DFT results

Formula & System & Functional & Remark & Result \\
\hline
α-cristobalite SiO2(101) with 4.9 single silanols per nm² & reaction O-Hf(C5H5)(NMe2)2* + H → O-Hf(C5H5)(NMe2)* + HNMe2 (ligand's removal by a hydrogen atom; following O-H* + HfCp(NMe2)3 → O-Hf(C5H5)(NMe2)2* + HNMe2; the grafted Hf is bonded to one O of the surface), 1.63 nm² cell & rev-vdW-DF2//r2SCAN+rVV10 & not checked against measurements; other bonds change too & energy change on going from the separated reactants to the separated products -0.44 eV; reaction energy from separated reactants to adsorbed products, before desorption -1.48 eV; E$_{des}$ of the gaseous product 1.04 eV \\
splitting of SiCl(CH$_3$)$_3$* into co-products SiCl(CH$_3$)$_2$* and CH$_3$* on the (0001) face of ruthenium & - & r2SCAN+rVV10//rev-vdW-DF2 & not checked against measurements & surface reaction energy ΔE, each adsorbate in its own cell -1.21 eV \\
amorphous MoO3 with 4.1 OH per nm² (a model of molybdenum's native oxide) & reaction O-H* + Hf(NMe2)4 → O-Hf(NMe2)3* + HNMe2 (Hf(NMe2)4 = tetrakis(dimethylamido)hafnium) at a full inhibitor layer of aniline (bound by aniline + OH* → C6H6N* + H2O; 2.7 per nm²), less one molecule per cell,, 1.46 nm² cell & HSE06-D3(BJ)//r2SCAN+rVV10 & not checked against measurements; one patch of a glass that a learned potential made & energy of the adsorbed products relative to the separated reactants -3.05 eV; ΔE$_r$ for non-interacting reactants going to non-interacting products -1.83 eV \\
the reaction PF2* → PF* + F* on Ir(111) & - & optB88-vdW//rev-vdW-DF2 & not checked against measurements & surface reaction energy ΔE, each adsorbate in its own cell 0.60 eV \\
Si$_{27}$C$_{18}$O$_{45}$H$_{54}$ model of organosilicate glass (SiCOH) with a methyl-to-silicon ratio of 2:3 & reaction Si-CH3 + CH3OH → Si-OCH3 + CH4 of one molecule with one Si-CH3 bond, at a typical Si–C linkage of 1.85 Å, target Si bonded to 3 O and 1 C, leaving C to 3 H and 1 Si, with Si–C–X angles of 111°, 111° and 111° & rev-vdW-DF2 on r2SCAN+rVV10 geometries & the same calculation in r2SCAN+rVV10 missed its lab check on reaction energies; the glass is a bond-switching model & ΔE$_r$ (free gas + empty glass → reacted glass + free gaseous byproduct, < 0 if favorable) -1.18 eV \\
amorphous Si3N4 with 4.3 NH2 and 4.3 NH per nm² & reaction [C2H3O2]* + Mo(PhEt)2 → [C2H3O2]Mo(PhEt)* + PhEt (Mo(PhEt)2 = bis(ethylbenzene)molybdenum) at a full inhibitor layer of acetic acid (bound by AcOH + NH2* → C2H3O2* + NH3; 4.3 per nm²), less one molecule per cell,, 1.16 nm² cell & ωB97M-V//r2SCAN+rVV10 & not checked against measurements; its edge-sharing tetrahedra may be unusually reactive; one patch of a glass that a learned potential made; the slab has a lower form & ΔE$_r$ for non-interacting reactants going to non-interacting products 0.56 eV \\
dissociation of adsorbed CH$_3$CH$_2$OH into adsorbed CH$_3$CH$_2$O and H on Cu(111) & - & optB88-vdW//rev-vdW-DF2 & not checked against measurements & surface reaction energy ΔE, each adsorbate in its own cell -0.07 eV \\
the reaction SiHI* → SiI* + H* on Mo(321) & - & optB88-vdW//rev-vdW-DF2 & not checked against measurements & surface reaction energy ΔE, each adsorbate in its own cell -0.47 eV \\
the reaction WCl6* → WCl5* + Cl* on W(110) & - & r2SCAN+rVV10//rev-vdW-DF2 & this method puts whole depositions too far uphill & surface reaction energy ΔE, each adsorbate in its own cell -4.12 eV \\
CH$_3$CHC(O)CHCHCHCH + O → CH$_2$CHC(O)CHCHCHCH + OH reaction with all species adsorbed on Ni(111) & - & rev-vdW-DF2 & not checked against measurements; close to its periodic image, so may depend on the cell's size & surface reaction energy ΔE, each adsorbate in its own cell -0.04 eV \\
amorphous Al2O3 with 7.2 OH per nm² & reaction O-H* + Ti(NMe2)4 → O-Ti(NMe2)3* + HNMe2 (Ti(NMe2)4 = tetrakis(dimethylamido)titanium), 1.11 nm² cell & HSE06-D3(BJ)//r2SCAN+rVV10 & not checked against measurements; one patch of a glass that a learned potential made; the slab has a lower form & ΔE$_r$ for non-interacting reactants going to non-interacting products, with the surface annealed -2.23 eV \\
SiI$_2$ transfer from adsorbed cyclo[CH(SiI$_2$)CHCHCHCH] to the Si-terminated (10$\bar{1}$1) surface of hexagonal MoSi$_2$ to leave adsorbed Cp & - & RPBE//rev-vdW-DF2 & not checked against measurements; the surface itself rearranges & surface reaction energy ΔE, each adsorbate in its own cell -0.40 eV \\
the reaction Ta(NH)F* → TaNF* + H* on N-terminated ε-TaN(10-11) & - & optB88-vdW//rev-vdW-DF2 & this method puts whole depositions too far uphill & surface reaction energy ΔE, each adsorbate in its own cell -0.74 eV \\
surface reaction AlH$_2$I_ads → AlHI_ads + H_ads on Al$_3$Sc(111), Al/Sc termination & - & r2SCAN+rVV10//rev-vdW-DF2 & this method puts whole depositions too far uphill & surface reaction energy ΔE, each adsorbate in its own cell -0.45 eV \\
unmodified (001) face of monoclinic-phase HfO$_2$ & etch step SF4(g) → F (on 1 Hf) + F (on 2 Hf) + SF2 (on 1 O) (SF4 breaking its S-F bond), A = 1.06 nm² per surface cell & RPBE//r2SCAN+rVV10 & not checked against measurements; the surface is metastable, as it has a lower form & reaction energy from the separated reactants to the product -3.64 eV \\
H-covered 4H-SiC(000-1) with bilayer steps & reaction H* + H* → H2(g) (recombinative desorption) at an atom of a step's edge and the lower terrace's nearest (Si-H and C-H), 2.62 nm² cell & rev-vdW-DF2//r2SCAN+rVV10 & not checked against measurements; a state with two lone dangling bonds may have a lower, spin-polarized form & ΔE$_{rxn}$ (separated products) 3.48 eV \\
Si(100)-(2×1), with one H on each dimer atom & etch step (*Si)2(*SiH)GeH + H(g) → (*Si)(*SiH)GeH2 + *Si• (H• breaking the Ge-Si back bond, from the Ge side; Ge in place of the reacting Si atom), 1.18 nm² cell & r2SCAN+rVV10 & not checked against measurements & reaction energy from the separated reactants to the product -0.84 eV \\
dissociation of adsorbed CH$_2$CHCHCH$_2$O into adsorbed CH$_2$CHCHCHO and H on Rh(111) & - & optB88-vdW//rev-vdW-DF2 & not checked against measurements & surface reaction energy ΔE, each adsorbate in its own cell -0.49 eV \\
the reaction Ti(NH)* → Ti* + NH* on N/Ti-terminated TiN(100) & - & RPBE//rev-vdW-DF2 & this method puts whole depositions too far uphill & surface reaction energy ΔE, each adsorbate in its own cell 1.93 eV \\
adsorbed OH splitting into H* and O* on Si-terminated MnP-type RhSi(011) (cell axes ordered b < a < c) & - & RPBE//rev-vdW-DF2 & not checked against measurements & surface reaction energy ΔE, each adsorbate in its own cell 1.16 eV \\
the reaction NiCl2* + Si* → NiCl* + SiCl* on Ni-terminated δ-Ni2Si(100) (axes b < a < c) & - & optB88-vdW//rev-vdW-DF2 & this method puts whole depositions too far uphill; the surface itself rearranges & surface reaction energy ΔE, each adsorbate in its own cell 0.05 eV \\
Nb(110) with 3.3 Br per nm² on its terrace & etch step *NbBr2 + *Br → NbBr3(g) (the Nb is an adatom, and takes Br from the terrace), 1.23 nm² cell & rev-vdW-DF2//r2SCAN+rVV10 & not checked against measurements & surface reaction energy before product desorption 0.16 eV \\
reaction CNH* → NH* + C* on the Si-terminated tetragonal WSi$_2$(112) surface & - & optB88-vdW//rev-vdW-DF2 & not checked against measurements; the surface itself rearranges & surface reaction energy ΔE, each adsorbate in its own cell -0.43 eV \\
the reaction CH3CC* → CH2CC* + H* on Al-terminated RuAl(100) & - & rev-vdW-DF2 & not checked against measurements & surface reaction energy ΔE, each adsorbate in its own cell 0.25 eV \\